GGA-PBE gives TaNb2N3 in #71 a formation energy of -1.0 eV/atom.
LDA predicts that NaMoS3 in #221 has a mean density of states in a window of roughly ±0.2 eV centred on E_F of 0.545 states/eV per atom.